DFT results

We ran HSE06 on a Rh-on-Zr substitution in baddeleyite (ZrO2) (charge -2, spin 1/2, about C1 symmetry, nucleus: O with 3 Zr at 2.08 to 2.15 Å, 2.85 Å from the atom with the most spin) (remark: this charge is never the stable one) and found that its ¹⁷O HFC principal value Aii (lowest in magnitude) is -2.20 MHz, its oxygen-17 hyperfine interaction tensor eigenvalue with the middle absolute value is -2.30 MHz, its principal component of A(¹⁷O) with the largest absolute value is -5.22 MHz and its core-polarization contribution to the ¹⁷O isotropic hyperfine coupling constant is 0.42 MHz.
We ran HSE06 on the vacancy–Ca complex (V_{O}–Ca_{Al}) in alpha-Al2O3 in R-3c, No. 167 (charge +2, spin 1/2, about C1 symmetry, nucleus: O with 4 Al at 1.87 to 2.01 Å, 2.52 Å from the atom with the most spin) and found that its ¹⁷O HFC principal value Aii (lowest in magnitude) is 3.72 MHz, its oxygen-17 hyperfine interaction tensor eigenvalue with the middle absolute value is 3.79 MHz, its principal component of A(¹⁷O) with the largest absolute value is -50.2 MHz and its core-polarization contribution to the ¹⁷O isotropic hyperfine coupling constant is 14.8 MHz.
We ran HSE06 on a Mo-on-Ge substitution in rutile GeO2 in P4_2/mnm, No. 136 (charge +1, spin 1/2, about D2h symmetry, nucleus: O with 3 Ge at 1.87 to 1.91 Å, 4.42 Å from the atom with the most spin, mean of 8 alike) and found that its ¹⁷O HFC principal value Aii (lowest in magnitude) is -0.42 MHz, its oxygen-17 hyperfine interaction tensor eigenvalue with the middle absolute value is -0.44 MHz, its principal component of A(¹⁷O) with the largest absolute value is -1.57 MHz and its core-polarization contribution to the ¹⁷O isotropic hyperfine coupling constant is 0.19 MHz.
We ran HSE06 on the Ta–Lu complex (Ta_{Hf}–Lu_{Hf}) in m-HfO2 (charge -1, spin 1/2, about C1 symmetry, nucleus: O with 3 Hf at 2.11 to 2.27 Å and 1 Ta at 2.20 Å, 2.2 Å from the atom with the most spin) and found that its ¹⁷O HFC principal value Aii (lowest in magnitude) is 3.49 MHz, its oxygen-17 hyperfine interaction tensor eigenvalue with the middle absolute value is 5.37 MHz, its principal component of A(¹⁷O) with the largest absolute value is -7.46 MHz and its core-polarization contribution to the ¹⁷O isotropic hyperfine coupling constant is 1.62 MHz.